DFT results

HgZnO2 (I-42d), (110) surface, 3.5 Å film by r2SCAN meta-GGA -> ionization potential 6.36 eV
BaHfWN4 (P21/m), (110) slab, 7.9 Å film by mTASK -> ionization potential 3.32 eV
ZnTiO3 (Cmc21), (010) slab, 13.7 Å film by HSE06 hybrid DFT -> ionization potential 7.07 eV
RbAuC2 (P4/mmm), (110) slab, 15.8 Å film by DFT (PBEsol) -> ionization potential 4.74 eV